DFT results

At the PBE level, the (010) surface of KY2AgO4 [C2/m] (6.8 Å film) shows an E_vac − E_CBM of 1.40 eV.
At the PET-MAD-S 1.6+D3(BJ) (machine-learned potential) level, Ag2MgGeTe4 [Ama2] shows a G_VRH of 12.03 GPa, an E_VRH of 33.07 GPa and a highest zone-center phonon frequency of the computed cell of 274.9 cm-1.
At the LAK level, a two-dimensional crystal of MgFeClI3 shows a maximum local spin moment of 3.539 Bohr magnetons.
According to PBE, the (11-20) surface of Y2SSe2 [P-6m2] (4.4 Å film) has a surface energy of 0.54 J m-2.
At the PBE level, the (001) facet of TiRuSi [Pnma] (thickness t = 14.5 Å) shows a ⟨dNN⟩ of 2.467 Å, a height difference between the highest and lowest nuclei in the film of 13.06 Å and a minimum nearest-neighbour distance of 2.335 Å.
According to PBEsol, a neutral Si vacancy (4-fold site) in GeSi5N8 [R-3m] (28-atom cell, from the pure elements) has an E_form of 10.20 eV.
At the PBE+D3(BJ) level, the (100) facet of InGa2As3 [Imm2] (thickness t = 8.2 Å) shows an ionization energy of 4.88 eV.
According to r2SCAN+rVV10, a neutral interstitial H atom (H_i) in AlCu [P4/mmm] (Al-rich limit, 32-atom supercell) has an E_form of 1.18 eV.
According to PBEsol, the (0001) surface of Fe3Sn [P63/mmc] (4.3 Å film) has a ⟨dNN⟩ of 2.453 Å, a height difference between the highest and lowest nuclei in the film of 2.956 Å and a minimum nearest-neighbour distance of 2.358 Å.
According to PBE, the (11-20) facet of ordered Mg0.5Zn0.5O [R3m] (thickness t = 4.9 Å) has a ⟨dNN⟩ of 1.912 Å, a height difference between the highest and lowest nuclei in the film of 3.318 Å and a minimum nearest-neighbour distance of 1.869 Å.
According to PBEsol, neutral antisite Ni on the Pt sublattice (Ni_Pt) (next to 4 Mn, 4 Ni and 4 Pt) in Mn2Pt3Ni3 [P4mm] (periodic cell with 32 atoms) has a N(E) within ~0.4 eV of EF of 0.929 states/eV per atom, a spin polarization ratio near the Fermi energy of 11.35 %, a total spin magnetic moment of the cell of 37.37 Bohr magnetons and a maximum local spin moment of 3.391 Bohr magnetons.
In the lab, bulk RbC8 (Fddd) shows a band gap of 0 eV (a metal, no gap). According to PW91, the (10-10) facet of rubidium graphite (RbC8) [P6/mmm] (thickness t = 17.1 Å) has a computed band gap of 0.00 eV.
According to PBE, the (110) facet of rocksalt lead monoselenide (thickness t = 11.0 Å) has a ⟨dNN⟩ of 2.987 Å, a height difference between the highest and lowest nuclei in the film of 8.659 Å and a minimum nearest-neighbour distance of 2.939 Å.
At the RPBE level, a two-dimensional crystal of ZrSnTe4 [P2/m] (layer count 1) shows a work function Φ of 4.90 eV.
At the LDA level, TiPd3Si3Ge [Pm] shows a N(E) within ~0.4 eV of EF of 0.487 states/eV per atom.
According to PET-MAD-S 1.6+D3(BJ) (machine-learned potential), a two-dimensional crystal of beta-indium(II) selenide (number of layers: 2) has a cleavage energy Ecl of 0.31 J m-2.
As measured, Na3SbS4 (I-43m) has a = 7.191 Å (cubic). At the r2SCAN level, sodium tetrathioantimonate (Na3SbS4) [I-43m] shows a lattice parameter a of 7.177 Å, a crystal density of 2.865 g/cm³, a ⟨dNN⟩ of 2.570 Å and a mean separation ⟨d⟩ between sodium and its 4 closest neighbors of 2.943 Å.
According to PBE, a neutral Se vacancy in wurtzite ZnSe [P63mc] (36-atom cell) has an average outward displacement of the defect's nearest neighbors of -0.248 Å and a maximum host-atom displacement of 0.618 Å.
According to r2SCAN+rVV10, CuCdSn2O6 [R3] has a computed band gap of 0.00 eV.
According to PBEsol, the (010) facet of ordered Sr0.5Ca0.5Zn2P2 [C2/m] (thickness t = 8.0 Å) has an E_vac − E_CBM of 2.82 eV.
As measured, AlAs (zincblende, F-43m) has an electron affinity of 3.5 eV (298 K). At the r2SCAN level, the (10-10) surface of wurtzite AlAs [P63mc] (7.0 Å film) shows an E_vac − E_CBM of 3.72 eV.
According to r2SCAN+D3(BJ), Bi substituting for Sn in Sn2GeSe6 [P-3m1] (1 in 8) has a lattice parameter a of 3.766 Å, a c of 18.58 Å, a mean distance between the dopant and its 6 nearest neighbours of 2.807 Å and a per-atom volume change ΔV/V0 of 0.949 %.
According to PBEsol, the (10-10) facet of ordered Sc0.5Ga0.5N [R-3m] (thickness t = 5.4 Å) (remark: doubtful: the cells may differ in a second way, such as a distortion that only some of them made, so their differences needn't come from the stated change) has a computed band gap of 0.87 eV.
According to PBEsol, the (101) facet of RbFe2Bi2 [I4/mmm] (thickness t = 7.0 Å) has a surface energy of 0.66 J m-2.